Computed values

DFT-r2SCAN predicts that Co3GeSi5 in No. 156 has a ratio of the second-greatest to the greatest of the three principal plasma energies of 1, a share of sunlight that a flat surface absorbs of 43 %, a transmittance of daylight through a film 10 nm thick of 53 %, a plasmonic quality −ε1/ε2 at 555 nm of 0.00, a reflectance at 555 nm of 28 % and a contrast of the reflectance between polarisations at 555 nm of 0 points.